Simulation summary

formula  system  functional  remark  result
isolated Co⁰–Ir⁰ atom pair  lowest state found, referenced to the free atoms  scalar-relativistic MP2  not checked against measurements  interaction energy (0.35 Å apart) 7426.5 eV; interaction energy (0.9 Å apart) 237.1 eV
isolated He⁰–Ca⁰ atom pair  lowest state found, referenced to the free atoms  scalar-relativistic LDA  not checked against measurements  interaction energy (0.6 Å apart) 80.40 eV; interaction energy (0.7 Å apart) 52.10 eV; interaction energy (0.8 Å apart) 35.53 eV; interaction energy (0.9 Å apart) 24.73 eV; interaction energy (1 Å apart) 17.21 eV; interaction energy (1.1 Å apart) 11.86 eV
isolated Rh⁰–Hg⁰ atom pair  lowest state found, referenced to the free atoms  scalar-relativistic r2SCAN  not checked against measurements  interaction energy (1.5 Å apart) 33.30 eV; interaction energy (1.6 Å apart) 21.49 eV; interaction energy (1.8 Å apart) 8.479 eV; interaction energy (2 Å apart) 2.899 eV; interaction energy (2.2 Å apart) 0.488 eV; interaction energy (2.4 Å apart) -0.337 eV
isolated Se⁰–Hg⁰ atom pair  lowest state found, referenced to the free atoms  scalar-relativistic ωB97M-V  not checked against measurements  interaction energy (2.4 Å apart) -0.240 eV
an isolated pair of neutral K and Br atoms  lowest electronic state found, relative to the separate atoms  scalar-relativistic Hartree-Fock  not checked against measurements  interaction energy (0.2 Å apart) 12094.9 eV; interaction energy (0.25 Å apart) 7386.2 eV; interaction energy (0.3 Å apart) 4811.1 eV; interaction energy (0.35 Å apart) 3321.1 eV; interaction energy (0.4 Å apart) 2398.8 eV; interaction energy (0.45 Å apart) 1734.7 eV
isolated H⁰–Pt⁰ atom pair  lowest state found, referenced to the free atoms  scalar-relativistic Hartree-Fock  not checked against measurements  interaction energy (0.3 Å apart) 518.7 eV; interaction energy (0.35 Å apart) 357.4 eV; interaction energy (0.4 Å apart) 253.1 eV
homonuclear pair of neutral ruthenium atoms in isolation  lowest state found, referenced to the free atoms  scalar-relativistic MP2  not checked against measurements; less sure, as one determinant describes the pair poorly  interaction energy (0.45 Å apart) 3810.9 eV; interaction energy (1.3 Å apart) 33.68 eV
isolated Na⁰–La⁰ atom pair  lowest state found, referenced to the free atoms  scalar-relativistic ωB97M-V  not checked against measurements  interaction energy (0.5 Å apart) 1143.9 eV; interaction energy (0.6 Å apart) 673.6 eV; interaction energy (0.7 Å apart) 408.9 eV; interaction energy (0.8 Å apart) 249.8 eV; interaction energy (0.9 Å apart) 157.7 eV; interaction energy (1 Å apart) 104.3 eV
an isolated pair of neutral Cr and Pt atoms  lowest electronic state found, relative to the separate atoms  scalar-relativistic PBE0  not checked against measurements; lacks spin-orbit coupling, which matters here  interaction energy (1 Å apart) 144.4 eV; interaction energy (1.1 Å apart) 87.69 eV; interaction energy (1.2 Å apart) 53.47 eV; interaction energy (1.3 Å apart) 32.27 eV; interaction energy (1.4 Å apart) 19.26 eV; interaction energy (1.5 Å apart) 11.01 eV
isolated Sr⁰–Sn⁰ atom pair  lowest state found, referenced to the free atoms  scalar-relativistic PBE0  not checked against measurements  interaction energy (2.2 Å apart) 2.699 eV; interaction energy (2.4 Å apart) 0.865 eV; interaction energy (2.6 Å apart) -0.437 eV; interaction energy (2.8 Å apart) -1.092 eV
isolated Rh⁰–Tl⁰ atom pair  lowest state found, referenced to the free atoms  scalar-relativistic CCSD(T)  not checked against measurements  interaction energy (1 Å apart) 298.6 eV
isolated Li⁰–Ar⁰ atom pair  lowest state found, referenced to the free atoms  scalar-relativistic CCSD(T)  not checked against measurements  interaction energy (2 Å apart) 0.533 eV; interaction energy (2.2 Å apart) 0.306 eV; interaction energy (2.4 Å apart) 0.206 eV; interaction energy (2.6 Å apart) 0.153 eV; interaction energy (2.8 Å apart) 0.117 eV; interaction energy (3 Å apart) 0.088 eV
isolated Sc⁰–La⁰ atom pair  lowest state found, referenced to the free atoms  scalar-relativistic PBE0  not checked against measurements  interaction energy (0.3 Å apart) 7555.0 eV; interaction energy (0.35 Å apart) 5102.5 eV; interaction energy (0.4 Å apart) 3596.6 eV; interaction energy (0.45 Å apart) 2620.5 eV; interaction energy (0.5 Å apart) 1919.9 eV; interaction energy (0.6 Å apart) 1052.1 eV
isolated Mn⁰–Zn⁰ atom pair  lowest state found, referenced to the free atoms  scalar-relativistic MP2  not checked against measurements  interaction energy (1.3 Å apart) 26.83 eV; interaction energy (1.4 Å apart) 18.38 eV; interaction energy (1.5 Å apart) 12.72 eV; interaction energy (1.6 Å apart) 8.764 eV; interaction energy (2 Å apart) 2.693 eV; interaction energy (2.2 Å apart) 1.511 eV
homonuclear pair of neutral bromine atoms in isolation  lowest state found, referenced to the free atoms  scalar-relativistic r2SCAN  not checked against measurements  interaction energy (0.7 Å apart) 615.0 eV; interaction energy (0.8 Å apart) 368.9 eV; interaction energy (0.9 Å apart) 234.4 eV; interaction energy (1 Å apart) 153.8 eV; interaction energy (1.1 Å apart) 101.9 eV; interaction energy (1.2 Å apart) 67.04 eV
isolated H⁰–Si⁰ atom pair  lowest state found, referenced to the free atoms  scalar-relativistic PBE0  not checked against measurements  interaction energy (1.2 Å apart) -1.739 eV